## BaMnSiSe4 in P21/m, at 300 K
r2SCAN+rVV10 results
size of cubic forces relative to harmonic forces in per cent for classical thermal motion: 19
percentage share of four-phonon interactions in the scattering of heat-conducting phonons: 20
100 × κC/(κP + κC): 19

## trigonal CaNbSbO6 in P-31c, temp. 600 K
DFT-r2SCAN results
a-axis lattice thermal conductivity: 3.8 W m⁻¹ K⁻¹
lattice thermal conductivity κl in the b direction: 3.8 W m⁻¹ K⁻¹
c-axis phonon thermal conductivity kph: 1.9 W m⁻¹ K⁻¹

## orthorhombic YAuAl in Pnma
DFT-r2SCAN results
Y RMS displacement per axis at 0 K: 0.040 Å
Au RMS displacement per axis at 0 K: 0.033 Å
Al RMS displacement per axis at 0 K: 0.054 Å

## nowackiite (Cu6Zn3As4S12)
DFT-r2SCAN results
maximum longitudinal piezoelectric stress coefficient: 0.13 C/m²
longitudinal d_max: 1.3 pC/N
maximum shear piezoelectric response d_shear: 2.0 pC/N
magnitude of the hydrostatic piezoelectric coefficient dh: 1.2 pC/N
maximum g33 over all directions: 11.8 mV m/N
largest squared electromechanical coupling coefficient for thickness vibration: 0.1 %